- monoclinic ZrO₂ (P2₁/c), technetium atom occupying a zirconium lattice site, μ_tot(q = 0) = 3 μB, μ_tot(q = -1) = 2 μB: DD-r2SCAN (remark: such values missed their lab check) Eem^vert (e⁻ capture, initial q = 0) 0.81 eV, vertical photoionization energy for electron emission from charge state -1 2.52 eV
- zinc blende GaP (F4̄3m), tin atom occupying a phosphorus lattice site, μ_tot(q = +1) = 2 μB, μ_tot(q = 0) = 1 μB: hybrid DFT (HSE06) (remark: the spin is unsure; such energies were too low in their lab check) Eem^vert (e⁻ capture, initial q = +1) 1.79 eV, vertical photoionization energy for electron emission from charge state 0 2.20 eV, vertical optical emission energy, defect to valence band, charge 0 before capture 0.05 eV, Franck-Condon photoionization energy for hole release from charge +1 0.47 eV
- monoclinic HfO₂ (P2₁/c), nitrogen atom occupying an oxygen lattice site complexed with a nitrogen atom occupying an oxygen lattice site, 3-fold Hf-coordinated O site (mean distance 2.08 Å) and 3-fold Hf-coordinated O site (mean distance 2.08 Å), total magnetic moment 1 μB for q = +3 and 2 μB for q = +2, metastable configuration for q = +3: HISS (remark: it has rearranged away from the named sites; the spin is unsure; the host also self-traps holes; such values missed their lab check) vertical optical emission energy, defect to valence band, charge +2 before capture 0.90 eV, Franck-Condon photoionization energy for hole release from charge +3 3.88 eV
- diamond cubic Si (Fd-3m), Bi on Si's site next to interstitial Si, net spin 1 μB at charge 0 and 0 μB at charge -1: HISS (remark: it has rearranged away from the named sites; such values missed their lab check) Eem^vert (e⁻ capture, initial q = 0) 0.22 eV, vertical photoionization energy for electron emission from charge state -1 0.30 eV, vertical optical emission energy, defect to valence band, charge -1 before capture 1.12 eV, Franck-Condon photoionization energy for hole release from charge 0 1.20 eV
- hexagonal La₂O₃, carbon atom occupying an oxygen lattice site, spin-polarized, total moment 0 μB at charge state +6 and 1 μB at charge state +5, not the lowest-energy structure but a metastable one at charge state +5: hybrid DFT (HSE06) (remark: it has rearranged away from the named sites; one charge is never the lowest (negative U); an unsure charge correction; such energies were too low in their lab check) Eem^vert (e⁻ capture, initial q = +6) 0.63 eV, vertical photoionization energy for electron emission from charge state +5 2.93 eV
- bixbyite In2O3 (Ia-3), N on O's site next to interstitial H, net spin 1 μB at charge +1 and 0 μB at charge 0, in a metastable form at charge 0: hybrid DFT (HSE06) (remark: one charge is never the lowest (negative U); the host also self-traps holes; such energies were too low in their lab check) vertical optical emission energy, defect to valence band, charge 0 before capture 0.58 eV
- monoclinic Ga₂O₃, zirconium atom occupying a gallium lattice site complexed with the gallium vacancy, on the 4-fold O-coordinated Ga site (mean Ga–O 1.84 Å) and the 6-fold O-coordinated Ga site (mean Ga–O 2.00 Å), magnetic moment 1 μB in the -1 charge state and 0 μB in the -2 state, metastable configuration for charges -1 and -2: DFT (r2SCAN) (remark: one charge is never the lowest (negative U); the host also self-traps holes; such energies were too low in their lab check) vertical optical emission energy, defect to valence band, charge -2 before capture 0.42 eV, Franck-Condon photoionization energy for hole release from charge -1 2.40 eV
- rutile TiO₂ (P4₂/mnm), palladium atom occupying a titanium lattice site, μ_tot(q = -1) = 1 μB, μ_tot(q = -2) = 2 μB: hybrid DFT (HSE06) (remark: a lower electronic state was found; depends on the cell's size; such energies were too low in their lab check) Eem^vert (e⁻ capture, initial q = -1) 0.17 eV, vertical photoionization energy for electron emission from charge state -2 2.50 eV